{"compound": "Ta-Nb compound TaNb", "space_group": "Cmmm", "method": "revPBE", "S-wave velocity of the polycrystalline material [km/s]": 2.010, "elastic-constant Debye temperature TD [K]": 255.3, "measured": "Nb0.5Ta0.5 (alloy, Im-3m): Debye temperature = 261 K"}
{"compound": "titanium silicide (TiSi)", "space_group": "Cmmm", "method": "r2SCAN", "S-wave velocity of the polycrystalline material [km/s]": 3.568, "elastic-constant Debye temperature TD [K]": 489.0}
{"compound": "cesium silver copper oxide (Cs2AgCuO2)", "space_group": "C2/m", "method": "PBEsol", "S-wave velocity of the polycrystalline material [km/s]": 1.109, "elastic-constant Debye temperature TD [K]": 123.8}
{"compound": "aluminum nitride (AlN)", "method": "MEAM (force field)", "S-wave velocity of the polycrystalline material [km/s]": 4.640, "elastic-constant Debye temperature TD [K]": 712.1, "measured": "transverse speed of sound = 6.27 km/s (ceramic, density 3.23 g/cm3), Debye temperature = 1150 K (wurtzite)"}
{"compound": "Ga2AlPAs2", "space_group": "I-4m2", "method": "optB88-vdW", "S-wave velocity of the polycrystalline material [km/s]": 3.215, "elastic-constant Debye temperature TD [K]": 373.6}
{"compound": "Hf2TaNbN4", "space_group": "P-6m2", "system": "P-6m2 order with 20% unlike pairs", "method": "PET-MAD-S 1.6 (machine-learned potential)", "S-wave velocity of the polycrystalline material [km/s]": 3.762, "elastic-constant Debye temperature TD [K]": 555.3}
{"compound": "Rb2CdSeSO6", "space_group": "R-3m", "system": "100% unlike-species pairs, R-3m ordering", "method": "MACE-MPA-0+D3(BJ) (machine-learned potential)", "S-wave velocity of the polycrystalline material [km/s]": 2.139, "elastic-constant Debye temperature TD [K]": 276.7}
{"compound": "Al2AsSb", "space_group": "P-4m2", "method": "PBEsol", "S-wave velocity of the polycrystalline material [km/s]": 2.883, "elastic-constant Debye temperature TD [K]": 322.9}
{"compound": "In2PAs", "space_group": "R3m", "method": "r2SCAN+D3(BJ)", "S-wave velocity of the polycrystalline material [km/s]": 2.462, "elastic-constant Debye temperature TD [K]": 273.6}
{"compound": "SnSi3", "space_group": "Cmcm", "method": "PBEsol", "S-wave velocity of the polycrystalline material [km/s]": 3.600, "elastic-constant Debye temperature TD [K]": 416.5}
{"compound": "AlAs", "space_group": "Pa-3", "method": "MACE-MPA-0 (machine-learned potential)", "S-wave velocity of the polycrystalline material [km/s]": 2.985, "elastic-constant Debye temperature TD [K]": 353.8, "measured": "AlAs (sphalerite, F-43m): Debye temperature = 417 K"}
{"compound": "LaPbAlTiO6", "space_group": "P4/nmm", "method": "MACE-MPA-0 (machine-learned potential)", "S-wave velocity of the polycrystalline material [km/s]": 3.737, "elastic-constant Debye temperature TD [K]": 542.4}
{"compound": "In2AlP2As", "space_group": "P3m1", "method": "PBE", "S-wave velocity of the polycrystalline material [km/s]": 2.806, "elastic-constant Debye temperature TD [K]": 316.1}
{"compound": "BAl3P2As2", "space_group": "P3m1", "method": "optB88-vdW", "S-wave velocity of the polycrystalline material [km/s]": 3.983, "elastic-constant Debye temperature TD [K]": 485.5}
{"compound": "B6N5P", "space_group": "R3", "method": "GFN1-xTB (tight binding)", "S-wave velocity of the polycrystalline material [km/s]": 9.051, "elastic-constant Debye temperature TD [K]": 1559}
{"compound": "HfGeO4", "space_group": "Cmmm", "method": "PBE", "S-wave velocity of the polycrystalline material [km/s]": 3.772, "elastic-constant Debye temperature TD [K]": 557.6}